Relaxed structures from a DFT study of a Ga vacancy near the interface of HfO2 on GaN(0001)

They can include metastable forms and reference structures, such as a clean host or a free molecule. Learned potentials proposed many of the starting structures, and made any amorphous part.

A periodic cell (Ga74H4Hf36N75O73, charge +4, net moment 1 μB), relaxed in r2SCAN:
262
Lattice="11.4785 0 0 -0.4415 11.47 0 0.3635 -0.1144 23.3649" pbc="T T T"
N 8.9 2.596 0.035
N 6.714 0.424 0.084
N 0.562 1.62 0.123
N 5.764 3.419 0.055
N 2.546 4.009 0.113
N 10.931 4.731 0.115
N 10.257 7.87 0.094
N 0.987 10.268 0.128
N 4.859 6.41 0.15
N 1.831 7.044 0.213
N 7.005 8.64 0.229
N 4.155 9.357 0.219
N 3.642 1.007 0.318
N 7.988 5.653 0.282
N 9.319 10.933 0.32
Ga 4.353 4.589 0.723
Ga 0.541 8.451 0.712
Ga 8.825 9.078 0.711
Ga 2.789 10.618 0.743
Ga 8.472 0.849 0.794
Ga 5.378 1.651 0.828
Ga 10.682 2.919 0.764
Ga 7.537 3.801 0.767
Ga 1.213 5.265 0.796
Ga 9.81 6.114 0.823
Ga 5.84 10.095 0.845
Ga 2.222 2.226 0.881
Ga 3.547 7.633 0.934
Ga 6.621 6.864 0.969
Ga -0.352 11.417 0.956
N 4.408 4.58 2.732
N 0.484 8.403 2.728
N 8.862 9.135 2.733
N 8.442 0.76 2.759
N 5.351 1.549 2.777
N 2.236 2.262 2.821
N 10.639 3.001 2.765
N 7.544 3.818 2.752
N 1.31 5.304 2.762
N 9.744 6.103 2.795
N 5.807 9.978 2.807
N 2.713 10.686 2.751
N 6.632 6.859 2.877
N 3.551 7.631 2.863
N 11.076 11.428 2.866
Ga 1.754 7.084 3.342
Ga 6.68 0.285 3.418
Ga 3.587 1 3.392
Ga 0.468 1.756 3.446
Ga 8.867 2.536 3.4
Ga 5.766 3.337 3.383
Ga 2.657 4.059 3.399
Ga 11.041 4.789 3.409
Ga 7.984 5.582 3.435
Ga 4.86 6.327 3.429
Ga 10.192 7.894 3.369
Ga 7.112 8.669 3.417
Ga 4.037 9.443 3.382
Ga 0.96 10.165 3.383
Ga 9.285 10.913 3.402
N 1.762 7.065 5.339
N 6.657 0.237 5.375
N 3.568 1.001 5.36
N 0.455 1.747 5.405
N 8.842 2.516 5.376
N 5.753 3.315 5.353
N 2.65 4.061 5.373
N 11.038 4.803 5.391
N 7.953 5.591 5.404
N 4.847 6.354 5.416
N 10.2 7.877 5.394
N 7.105 8.64 5.398
N 4.008 9.412 5.369
N 0.929 10.161 5.375
N 9.29 10.909 5.373
Ga 3.503 7.638 5.84
Ga 0.497 8.374 5.862
Ga 8.423 0.723 6.006
Ga 5.339 1.52 5.973
Ga 2.228 2.266 5.981
Ga 10.6 3.016 6.016
Ga 7.518 3.791 6.002
Ga 4.413 4.553 5.992
Ga 1.318 5.302 6.042
Ga 9.724 6.09 5.998
Ga 6.621 6.868 6.021
Ga 8.869 9.141 6.035
Ga 5.779 9.921 5.987
Ga 2.693 10.696 5.971
Ga 11.05 11.424 5.983
N 5.35 1.498 7.927
N 2.221 2.248 7.947
N 4.393 4.553 7.95
N 2.689 10.688 7.933
N 8.424 0.668 7.972
N 10.583 2.987 7.997
N 7.502 3.775 7.97
N 1.273 5.227 8.022
N 9.681 6.083 7.974
N 6.522 6.867 8.003
N 3.137 7.633 7.988
N 0.854 8.195 8.023
N 8.912 9.097 8.019
N 5.739 9.874 7.953
N 11.062 11.376 7.956
N 1.882 7.473 8.357
Ga 3.59 1.018 8.534
Ga 6.648 0.206 8.598
Ga 0.465 1.72 8.585
Ga 8.804 2.461 8.592
Ga 5.726 3.277 8.594
Ga 2.662 4.021 8.583
Ga 10.962 4.793 8.591
Ga 7.891 5.565 8.594
Ga 7.078 8.641 8.638
Ga 3.995 9.497 8.636
Ga 0.968 10.249 8.613
Ga 4.771 6.278 8.657
Ga 10.107 7.768 8.747
Ga 9.311 10.896 8.679
N 3.59 0.963 10.443
N 6.639 0.182 10.54
N 0.485 1.729 10.547
N 5.68 3.281 10.536
N 7.881 5.56 10.54
N 0.893 10.127 10.523
N 8.796 2.448 10.557
N 2.665 4.054 10.596
N 10.932 4.832 10.632
N 4.746 6.318 10.589
N 7.064 8.671 10.575
N 3.953 9.356 10.56
N 9.325 10.905 10.648
N 10.148 7.808 10.684
Ga 1.262 5.257 10.808
Ga 2.293 2.201 11.111
Ga 10.576 2.969 11.073
Ga 7.453 3.744 11.08
Ga 6.582 6.887 11.095
Ga 2.664 10.701 11.137
Ga 8.374 0.647 11.233
Ga 5.332 1.476 11.166
Ga 11.521 -0.031 11.308
Ga 3.576 7.636 11.305
Ga 0.334 8.482 11.296
Ga 5.736 9.934 11.303
Ga 4.423 4.512 11.379
Ga 9.551 6.062 11.402
O 1.668 6.977 11.385
Ga 8.795 9.148 11.383
O 2.507 2.024 12.923
O 10.545 2.797 12.916
O 7.472 3.64 12.935
O 6.421 6.927 12.912
H 8.841 9.156 12.929
O 2.63 10.854 12.93
O 5.39 1.325 12.96
O 0.377 0.092 13.141
O 3.488 7.769 13.145
O 0.566 8.736 13.102
O 5.677 9.93 13.145
O 8.306 0.604 13.154
O 4.598 4.454 13.213
O 8.999 6.097 13.188
Hf 1.622 7.172 13.902
Hf 0.737 2.051 13.962
Hf 8.808 2.46 13.959
Hf 3.941 0.888 14.132
Hf 6.87 5.287 14.088
Hf 5.251 8.124 14.227
Hf 1.217 10.3 14.38
O 0.081 5.994 14.474
O 1.558 3.728 14.626
Hf 6.999 11.048 14.768
O 5.224 6.241 14.882
O 6.97 8.961 14.96
O 8.859 4.164 15.067
Hf 9.631 6.188 15.103
Hf 4.05 4.522 15.195
O 1.785 0.995 15.305
O 2.618 6.038 15.299
O 3.01 10.642 15.309
O 10.442 1.86 15.353
O 1.535 8.352 15.443
O 5.661 0.356 15.545
O 7.831 1.694 15.628
O 4.103 2.4 15.614
O 6.065 4.086 15.696
O 7.676 6.402 15.738
O -0.11 10.169 15.85
O 8.643 10.662 15.948
O 4.309 8.464 16.099
Hf 0.876 4.823 16.151
O 9.826 7.888 16.312
Hf 10.764 0.192 16.678
Hf 7.87 8.687 16.71
Hf 6.078 2.157 16.762
O 10.249 5.135 16.79
Hf 9.428 3.128 16.936
Hf 4.269 10.411 16.87
O 2.655 4.155 16.979
Hf 2.987 7.19 17.007
Hf 2.526 2.008 17.123
O 6.343 10.128 17.089
O 4.569 5.647 17.151
Hf 0.096 8.63 17.24
O 0.212 3.292 17.261
O 0.874 6.542 17.324
Hf 6.668 5.469 17.431
O 7.561 3.511 17.59
O 3.59 0.432 17.85
O 0.944 0.959 17.788
O 2.109 8.912 17.897
O 9.845 1.457 18.044
O 6.736 7.485 17.983
O 4.453 2.736 18.208
O 10.624 10.197 18.194
O 6.2 0.848 18.333
O 8.546 5.983 18.619
O 8.247 9.445 18.682
Hf 3.756 4.614 18.799
Hf 10.497 5.779 18.755
O 4.521 9.809 18.853
O 3.107 6.643 18.989
Hf 11.575 2.265 19.144
O 10.872 7.725 19.108
Hf 6.476 10.505 19.149
O 5.814 4.88 19.232
O 2.053 3.131 19.27
O 10.187 3.831 19.355
Hf 4.429 1.025 19.708
Hf 7.845 7.548 19.798
Hf 2.94 8.904 19.752
Hf 9.72 10.438 19.953
O 11.452 0.57 20.329
O 8.446 0.126 20.404
O 6.495 8.934 20.523
O 2.519 10.69 20.481
O 5.631 2.436 20.721
O 5.841 -0.003 20.766
O 10.035 5.944 20.927
O 1.51 7.94 20.946
O 9.143 8.64 20.93
O 3.881 4.649 20.952
O 1.306 5.247 20.969
O 2.901 1.564 21.146
O 4.101 7.846 21.063
O 11.6 2.892 21.203
O 7.986 3.452 21.177
Hf 6.138 4.357 21.15
O 6.877 6.412 21.218
O 11.231 9.841 21.241
Hf 10.972 7.801 21.294
Hf 7.21 1.303 21.495
Hf 2.075 3.404 21.453
Hf 9.986 3.994 21.539
Hf 1.482 -0.063 21.598
Hf 2.725 6.437 21.561
Hf 5.785 8.03 22.124
H 3.978 0.998 22.666
H 8.23 5.771 22.656
H 9.768 10.845 22.671

A periodic cell (Ga74H4Hf36N75O73, charge +3), relaxed in r2SCAN:
262
Lattice="11.4785 0 0 -0.4415 11.47 0 0.3635 -0.1144 23.3649" pbc="T T T"
N 8.906 2.608 0.036
N 6.713 0.432 0.076
N 0.566 1.639 0.129
N 5.76 3.43 0.054
N 2.544 4.02 0.119
N 10.935 4.737 0.116
N 10.255 7.872 0.086
N 0.982 10.274 0.116
N 4.849 6.421 0.168
N 1.83 7.05 0.23
N 7.004 8.648 0.217
N 4.147 9.359 0.226
N 3.638 1.017 0.319
N 7.991 5.658 0.275
N 9.321 10.944 0.305
Ga 4.349 4.594 0.731
Ga 0.535 8.457 0.722
Ga 8.827 9.087 0.707
Ga 2.78 10.628 0.748
Ga 8.474 0.858 0.789
Ga 5.376 1.658 0.826
Ga 10.685 2.933 0.78
Ga 7.535 3.807 0.766
Ga 1.211 5.271 0.818
Ga 9.814 6.117 0.83
Ga 5.838 10.101 0.841
Ga 2.222 2.239 0.897
Ga 6.628 6.871 0.961
Ga 3.537 7.64 0.963
Ga -0.349 11.429 0.952
N 7.541 3.822 2.746
N 4.402 4.576 2.738
N 0.477 8.41 2.72
N 8.86 9.145 2.716
N 2.701 10.694 2.746
N 8.443 0.769 2.751
N 5.349 1.551 2.773
N 2.238 2.277 2.835
N 10.642 3.015 2.775
N 1.31 5.315 2.778
N 9.75 6.105 2.793
N 5.807 9.986 2.798
N 6.641 6.865 2.865
N 3.541 7.635 2.899
N 11.076 11.434 2.856
Ga 6.684 0.293 3.416
Ga 3.582 1.002 3.399
Ga 8.868 2.543 3.4
Ga 5.767 3.335 3.386
Ga 2.648 4.074 3.432
Ga 11.048 4.801 3.442
Ga 7.993 5.585 3.431
Ga 4.876 6.321 3.412
Ga 1.718 7.096 3.389
Ga 10.188 7.905 3.387
Ga 7.115 8.678 3.412
Ga 4.035 9.466 3.376
Ga 0.948 10.161 3.414
Ga 9.289 10.919 3.402
Ga 0.466 1.758 3.453
N 6.66 0.241 5.37
N 3.566 0.996 5.363
N 0.455 1.754 5.401
N 8.845 2.524 5.369
N 5.758 3.309 5.352
N 2.642 4.081 5.413
N 11.057 4.819 5.426
N 7.956 5.586 5.391
N 4.868 6.345 5.397
N 1.736 7.086 5.387
N 10.176 7.885 5.355
N 7.096 8.647 5.385
N 4.01 9.426 5.366
N 0.919 10.159 5.371
N 9.291 10.919 5.366
Ga 3.513 7.632 5.687
Ga 8.43 0.73 6.003
Ga 5.335 1.513 5.974
Ga 2.224 2.266 5.983
Ga 10.604 3.023 6.022
Ga 7.524 3.795 6.005
Ga 4.424 4.552 5.986
Ga 9.726 6.114 5.999
Ga 6.64 6.872 6.005
Ga 0.443 8.389 6.049
Ga 8.867 9.147 6.037
Ga 5.781 9.926 5.984
Ga 2.667 10.686 5.983
Ga 11.056 11.428 6.002
Ga 1.32 5.335 6.152
N 5.341 1.479 7.929
N 2.228 2.226 7.939
N 4.425 4.535 7.942
N 3.23 7.551 7.947
N 2.663 10.656 7.944
N 11.494 -0.034 7.964
N 8.425 0.688 7.965
N 10.574 2.988 7.989
N 7.51 3.779 7.973
N 9.687 6.108 7.961
N 6.59 6.87 7.988
N 0.419 8.415 7.964
N 8.858 9.126 8.008
N 5.762 9.893 7.951
N 1.287 5.215 8.181
Ga 3.566 0.995 8.533
Ga 6.676 0.226 8.6
Ga 0.461 1.731 8.591
Ga 8.818 2.466 8.596
Ga 5.749 3.241 8.594
Ga 2.693 3.975 8.579
Ga 10.929 4.79 8.572
Ga 7.959 5.569 8.594
N 2.297 7.408 8.613
Ga 7.101 8.657 8.649
Ga 0.879 10.146 8.588
Ga 4.994 6.149 8.711
Ga 10.203 7.847 8.668
Ga 4.064 9.672 8.709
Ga 9.318 10.904 8.66
N 3.594 0.971 10.447
N 6.649 0.189 10.545
N 5.695 3.281 10.536
Ga 1.291 5.347 10.492
N 7.892 5.566 10.542
N 0.894 10.154 10.535
N 0.494 1.752 10.559
N 8.815 2.459 10.565
N 2.69 4.063 10.582
N 10.938 4.852 10.608
N 4.781 6.321 10.596
N 7.065 8.682 10.587
N 3.967 9.377 10.584
N 9.332 10.918 10.638
N 10.141 7.824 10.665
Ga 2.299 2.232 11.107
Ga 10.602 3.012 11.077
Ga 7.47 3.751 11.077
Ga 6.618 6.9 11.118
Ga 2.638 10.716 11.138
Ga 8.393 0.655 11.227
Ga 5.335 1.479 11.166
Ga 11.531 -0.021 11.294
O 1.681 6.985 11.348
Ga 3.566 7.635 11.277
Ga 0.338 8.486 11.253
Ga 5.755 9.944 11.327
Ga 4.42 4.504 11.381
Ga 9.584 6.082 11.375
Ga 8.823 9.151 11.369
O 2.517 2.014 12.925
O 10.548 2.804 12.926
O 7.471 3.631 12.934
O 6.431 6.928 12.928
H 8.825 9.188 12.92
O 2.639 10.846 12.937
O 5.39 1.322 12.963
O 0.381 0.088 13.144
O 3.495 7.749 13.126
O 0.575 8.715 13.083
O 8.305 0.6 13.157
O 4.632 4.449 13.216
O 9.007 6.09 13.179
O 5.679 9.94 13.167
Hf 0.743 2.042 13.949
Hf 1.612 7.139 13.857
Hf 8.81 2.453 13.95
Hf 3.939 0.878 14.128
Hf 6.856 5.271 14.083
Hf 5.245 8.114 14.224
Hf 1.213 10.273 14.361
O 0.078 5.971 14.477
O 1.587 3.704 14.645
Hf 6.999 11.039 14.767
O 5.216 6.235 14.886
O 6.968 8.949 14.964
O 8.85 4.153 15.067
Hf 9.623 6.167 15.086
Hf 4.04 4.51 15.192
O 1.76 0.988 15.318
O 2.613 6.023 15.278
O 2.995 10.638 15.316
O 10.436 1.851 15.35
O 1.537 8.323 15.413
O 5.657 0.349 15.545
O 7.828 1.689 15.631
O 4.097 2.39 15.617
O 6.058 4.075 15.698
O 7.671 6.386 15.739
O -0.108 10.148 15.841
O 8.648 10.651 15.949
Hf 0.871 4.811 16.146
O 4.305 8.46 16.091
O 9.821 7.869 16.308
Hf 10.783 0.185 16.665
Hf 7.872 8.678 16.706
Hf 6.071 2.148 16.757
O 10.246 5.111 16.79
Hf 9.42 3.108 16.931
Hf 4.258 10.406 16.866
O 2.649 4.155 16.989
Hf 2.98 7.181 16.98
Hf 2.508 2.007 17.114
O 4.563 5.636 17.146
O 6.338 10.122 17.087
Hf 0.093 8.61 17.225
O 0.222 3.266 17.253
O 0.873 6.53 17.311
Hf 6.659 5.46 17.422
O 7.556 3.501 17.59
O 3.585 0.431 17.843
O 0.947 0.938 17.807
O 2.105 8.903 17.878
O 9.847 1.439 18.038
O 6.727 7.478 17.978
O 4.443 2.732 18.213
O 10.62 10.179 18.184
O 6.194 0.843 18.334
O 8.534 5.976 18.623
Hf 10.48 5.767 18.75
O 8.237 9.434 18.68
Hf 3.746 4.614 18.801
O 4.512 9.795 18.848
O 3.104 6.647 18.97
Hf 11.57 2.255 19.145
O 10.885 7.706 19.102
Hf 6.466 10.495 19.143
O 5.808 4.877 19.23
O 2.042 3.135 19.282
O 10.181 3.817 19.347
Hf 4.418 1.02 19.699
Hf 2.932 8.873 19.736
Hf 7.823 7.541 19.798
Hf 9.717 10.424 19.942
O 11.438 0.561 20.335
O 8.438 0.112 20.397
O 6.483 8.93 20.526
O 2.508 10.667 20.464
O 5.622 2.427 20.721
O 5.829 -0.012 20.76
O 10.037 5.928 20.925
O 9.142 8.621 20.915
O 3.884 4.644 20.957
O 1.316 5.24 20.986
O 1.514 7.923 20.955
O 2.893 1.55 21.14
Hf 6.131 4.347 21.146
O 4.097 7.83 21.059
O 11.59 2.887 21.202
O 7.98 3.437 21.172
O 6.862 6.406 21.225
O 11.231 9.824 21.222
Hf 10.972 7.785 21.29
Hf 7.201 1.291 21.483
Hf 2.064 3.394 21.466
Hf 9.979 3.982 21.548
Hf 1.483 -0.085 21.587
Hf 2.73 6.428 21.592
Hf 5.772 8.031 22.133
H 8.236 5.774 22.649
H 3.965 1.01 22.668
H 9.769 10.861 22.657

A periodic cell (Ga74H4Hf36N75O73, charge +3), relaxed in r2SCAN:
262
Lattice="11.4785 0 0 -0.4415 11.47 0 0.3635 -0.1144 23.3649" pbc="T T T"
N 8.918 2.626 0.041
N 6.719 0.444 0.067
N 0.569 1.653 0.14
N 5.765 3.447 0.053
N 2.555 4.032 0.121
N 10.938 4.749 0.125
N 4.856 6.431 0.14
N 10.265 7.883 0.085
N 0.987 10.284 0.124
N 1.836 7.065 0.239
N 7.011 8.659 0.211
N 4.158 9.375 0.2
N 3.644 1.029 0.314
N 7.996 5.669 0.269
N 9.326 10.956 0.298
Ga 4.357 4.611 0.739
Ga 0.543 8.465 0.726
Ga 8.831 9.098 0.692
Ga 2.795 10.637 0.743
Ga 8.478 0.871 0.781
Ga 5.384 1.673 0.819
Ga 10.694 2.945 0.79
Ga 7.538 3.819 0.768
Ga 1.219 5.282 0.818
Ga 9.816 6.128 0.826
Ga 5.842 10.111 0.84
Ga 2.229 2.25 0.897
Ga 3.557 7.658 0.948
Ga -0.349 11.446 0.947
Ga 6.627 6.882 0.957
N 8.445 0.776 2.745
N 7.545 3.829 2.745
N 4.407 4.592 2.737
N 8.86 9.155 2.712
N 2.719 10.699 2.741
N 5.356 1.561 2.765
N 2.245 2.282 2.837
N 10.646 3.026 2.785
N 1.319 5.32 2.78
N 9.751 6.108 2.795
N 0.493 8.41 2.751
N 5.805 9.991 2.793
N 6.64 6.872 2.858
N 3.56 7.644 2.86
N 11.077 11.446 2.857
Ga 6.682 0.295 3.414
Ga 3.595 1.009 3.396
Ga 8.868 2.55 3.4
Ga 5.765 3.347 3.386
Ga 2.66 4.079 3.437
Ga 11.058 4.812 3.445
Ga 7.984 5.593 3.43
Ga 4.868 6.344 3.446
Ga 1.785 7.089 3.386
Ga 10.179 7.906 3.35
Ga 7.108 8.682 3.41
Ga 4.037 9.448 3.408
Ga 0.966 10.19 3.374
Ga 9.286 10.929 3.395
Ga 0.474 1.772 3.454
N 5.757 3.31 5.348
N 6.661 0.244 5.365
N 3.569 1 5.36
N 0.458 1.757 5.407
N 8.847 2.522 5.369
N 2.643 4.078 5.416
N 11.063 4.823 5.435
N 7.962 5.588 5.39
N 4.868 6.347 5.385
N 1.786 7.074 5.385
N 10.174 7.886 5.368
N 7.097 8.646 5.383
N 4.007 9.415 5.358
N 0.924 10.181 5.372
N 9.29 10.921 5.367
Ga 0.481 8.381 5.726
Ga 8.418 0.732 6.008
Ga 5.34 1.519 5.976
Ga 2.235 2.267 5.991
Ga 10.601 3.025 6.018
Ga 7.519 3.793 5.998
Ga 4.43 4.568 6.001
Ga 9.72 6.1 5.994
Ga 6.623 6.865 6.021
Ga 3.553 7.632 6.016
Ga 8.85 9.155 6.022
Ga 5.766 9.927 5.995
Ga 2.703 10.685 5.979
Ga 11.045 11.439 5.984
Ga 1.338 5.332 6.16
N 5.351 1.493 7.931
N 2.228 2.208 7.949
N 4.42 4.545 7.947
N 3.558 7.645 7.924
N 5.744 9.914 7.95
N 2.685 10.661 7.941
N 8.417 0.676 7.97
N 10.555 2.977 7.99
N 7.507 3.76 7.964
N 9.673 6.086 7.966
N 6.589 6.85 7.994
N 0.676 8.187 7.961
N 8.859 9.134 8.006
N 11.028 11.422 7.962
N 1.27 5.2 8.195
Ga 3.608 0.989 8.545
Ga 6.645 0.198 8.599
Ga 0.457 1.769 8.599
Ga 8.794 2.45 8.604
Ga 5.726 3.279 8.586
Ga 2.706 3.972 8.577
Ga 10.921 4.768 8.588
Ga 7.881 5.542 8.59
Ga 4.762 6.335 8.604
N 1.441 7.626 8.613
Ga 7.023 8.649 8.623
Ga 3.991 9.358 8.597
Ga 0.978 10.454 8.679
Ga 9.285 10.912 8.693
Ga 9.868 7.759 8.801
N 6.645 0.173 10.545
N 3.581 0.956 10.465
N 5.689 3.272 10.528
Ga 1.294 5.324 10.491
N 7.894 5.55 10.541
N 0.885 10.142 10.54
N 0.482 1.733 10.57
N 8.802 2.441 10.573
N 2.672 4.026 10.588
N 10.932 4.836 10.617
N 4.764 6.299 10.579
N 7.059 8.659 10.569
N 3.952 9.352 10.557
N 10.123 7.81 10.691
N 9.313 10.901 10.661
Ga 5.341 1.473 11.14
Ga 10.583 2.995 11.085
Ga 7.453 3.739 11.077
Ga 6.576 6.867 11.079
Ga 2.688 10.676 11.146
Ga 2.293 2.209 11.15
Ga 11.503 -0.028 11.32
Ga 8.364 0.644 11.259
Ga 4.413 4.513 11.341
O 1.666 6.968 11.346
Ga 3.579 7.619 11.265
Ga 0.343 8.459 11.258
Ga 5.716 9.917 11.287
Ga 9.568 6.034 11.408
Ga 8.771 9.147 11.405
O 5.434 1.33 12.942
O 10.518 2.798 12.934
O 7.455 3.638 12.934
O 6.462 6.908 12.908
H 8.825 9.157 12.947
O 2.644 10.799 12.949
O 2.48 1.93 12.984
O 3.496 7.716 13.124
O 0.558 8.697 13.072
O 5.628 9.889 13.128
O 0.358 0.072 13.151
O 8.306 0.592 13.192
O 4.538 4.396 13.185
O 9.032 6.075 13.202
Hf 1.624 7.121 13.844
Hf 0.674 2.038 13.982
Hf 8.775 2.451 13.973
Hf 3.989 0.86 14.077
Hf 6.873 5.274 14.097
Hf 5.276 8.115 14.184
Hf 1.18 10.257 14.36
O 0.087 5.949 14.49
O 1.589 3.672 14.644
O 5.208 6.209 14.847
Hf 7.065 11.05 14.876
O 7 8.955 14.956
O 8.793 4.157 15.088
Hf 4.027 4.487 15.136
Hf 9.638 6.109 15.115
O 2.615 6.007 15.264
O 10.372 1.898 15.352
O 1.569 8.319 15.388
O 2.89 10.754 15.367
O 5.641 0.358 15.537
O 1.385 0.938 15.499
O 3.997 2.347 15.591
O 7.815 1.685 15.675
O 6.02 4.044 15.689
O 7.671 6.382 15.735
O 11.304 10.04 15.804
O 4.299 8.498 16.031
O 8.713 10.667 15.975
Hf 0.899 4.784 16.157
O 9.829 7.794 16.359
Hf 11.033 0.245 16.66
Hf 7.926 8.704 16.693
Hf 6.023 2.148 16.772
O 10.298 5.003 16.798
Hf 4.237 10.423 16.845
Hf 3.005 7.188 16.944
Hf 9.382 3.045 16.965
O 2.689 4.189 16.989
O 6.357 10.169 17.044
Hf 2.483 2.058 17.162
O 0.368 3.148 17.227
O 4.592 5.689 17.15
Hf 0.108 8.581 17.229
O 0.885 6.519 17.297
Hf 6.658 5.474 17.418
O 7.53 3.491 17.595
O 3.62 0.459 17.849
O 2.128 8.911 17.848
O 1.049 0.878 18.006
O 9.926 1.402 18.034
O 6.757 7.503 17.96
O 4.445 2.757 18.2
O 10.692 10.182 18.182
O 6.214 0.867 18.353
O 8.533 5.969 18.613
Hf 10.464 5.758 18.742
O 8.258 9.456 18.663
Hf 3.769 4.657 18.801
O 4.533 9.79 18.812
O 3.108 6.673 18.95
O 10.907 7.688 19.104
Hf 6.479 10.511 19.116
Hf 11.592 2.253 19.188
O 5.823 4.893 19.233
O 2.071 3.185 19.294
O 10.184 3.796 19.305
Hf 4.416 1.02 19.706
Hf 2.95 8.876 19.712
Hf 7.832 7.559 19.784
Hf 9.741 10.437 19.916
O 8.44 0.117 20.379
O 11.396 0.589 20.415
O 6.502 8.945 20.509
O 2.53 10.674 20.453
O 5.619 2.436 20.727
O 5.83 -0.017 20.751
O 10.056 5.914 20.911
O 9.167 8.628 20.894
O 3.902 4.67 20.962
O 1.339 5.275 21.021
O 4.122 7.841 21.034
O 1.542 7.943 20.956
O 2.879 1.556 21.135
O 11.612 2.934 21.208
O 7.988 3.436 21.167
Hf 6.143 4.355 21.154
O 6.885 6.419 21.214
O 11.262 9.818 21.186
Hf 10.997 7.784 21.272
Hf 7.202 1.285 21.466
Hf 2.097 3.426 21.463
Hf 1.496 -0.09 21.583
Hf 9.981 3.983 21.567
Hf 2.755 6.456 21.612
Hf 5.79 8.047 22.118
H 8.238 5.79 22.644
H 9.774 10.883 22.649
H 3.968 1.022 22.664
